Computed values

Compound & Symmetry & Method & V/N [Å3/atom] \\
\hline
InAl5As6 & C222 & PET-OMAD-S (machine-learned potential) & 23.7 \\